A Ga atom (with a share of the trapped electrons; neighbours O at 1.82, 1.85 and 1.88 Å; nearest metal In at 2.65 Å; 1.9 Å from the defect) at an O vacancy holding one H (charge -1; as H on metal; the missing O was bonded to 2 In and 1 Ga; nearest metals Ga at 1.9 Å, In at 2.0 Å, In at 2.2 Å, Zn at 3.3 Å and Zn at 3.4 Å) in low-density a-InGaZnO4 (ρ = 4.75 g/cm³) was studied in HSE06 ΔSCF on r2SCAN geometries (remark: not checked against measurements; a learned potential made the glass; the structure isn't a minimum in HSE06; metals trap two of the electrons, and in HSE06 such forms are almost never as stable as charge +1; without the cell's charged background, about 0.2 eV higher per unit of positive charge), where its Ga 2p BE shift vs. mean Ga BE of the defect-free film equals -0.69 eV.